Simulation summary

r2SCAN-D4//ωB97X-D3(BJ) predicts that the GeCl<sub>3</sub>CH<sub>3</sub>···Ga(CH<sub>3</sub>)<sub>2</sub>Cl product complex formed by gas-phase ligand exchange between GeCl<sub>4</sub> and Ga(CH<sub>3</sub>)<sub>3</sub> (singlet) (remark: not checked against measurements) has an enthalpy at 298 K relative to the separated reactants of -132.3 kJ/mol.

r2SCAN-D4//ωB97X-D3(BJ) gives the gas-phase Ir(acac)(CO)···HBr adduct preceding oxidative addition to IrH(acac)Br(CO) (singlet; acac: acetylacetonate) (remark: not checked against measurements) an enthalpy at 298 K relative to the separated reactants of -105.0 kJ/mol.

r2SCAN-D4//ωB97X-D3(BJ) (ωB97X-V for some structures) predicts that an intermediate of the gas-phase ligand exchange Mo(N(CH3)2)4 + AlH3 → MoH(N(CH3)2)3 + AlH2(N(CH3)2) (singlet, with both the old and the new bonds) (remark: not checked against measurements) has an enthalpy at 298 K relative to the separated reactants of -177.1 kJ/mol.

ωB97M-V//ωB97X-D3(BJ) gives the reactant complex (RC) of the protolysis MoF<sub>5</sub>(g) + CH<sub>3</sub>OH(g) → Mo(CH<sub>3</sub>O)F<sub>4</sub>(g) + HF(g) (doublet) (remark: not checked against measurements) an enthalpy at 298 K relative to the separated reactants of -102.0 kJ/mol.

PW6B95-D3(BJ)//ωB97X-D3(BJ) gives an intermediate of the gas-phase insertion ZrCl4 + SiHCl → Zr(SiHCl2)Cl3 (singlet, with both the old and the new bonds, off the path) (remark: not checked against measurements) an enthalpy at 298 K relative to the separated reactants of -112.4 kJ/mol.

PBE0-D3(BJ)//ωB97X-D3(BJ) gives an intermediate of the gas-phase oxidative addition RhCp + PH3 → RhH(PH2)Cp (triplet, with both the old and the new bonds) (remark: not checked against measurements) an enthalpy at 298 K relative to the separated reactants of -126.8 kJ/mol.

ωB97M-V//ωB97X-D3(BJ) gives an intermediate of the gas-phase addition Ta((CH3)3CN)(N(CH3)2)3 + BCl3 → Ta(BCl2NC(CH3)3)(N(CH3)2)3Cl (singlet, with both the old and the new bonds) (remark: not checked against measurements) an enthalpy at 298 K relative to the separated reactants of -154.9 kJ/mol.

ωB97M-V//ωB97X-D3(BJ) gives the product complex of the gas-phase ligand exchange W((CH3)3CN)2(N(CH3)2)2 + BH3 → WH((CH3)3CN)2(N(CH3)2) + BH2N(CH3)2 (singlet) (remark: not checked against measurements) an enthalpy at 298 K relative to the separated reactants of -210.9 kJ/mol.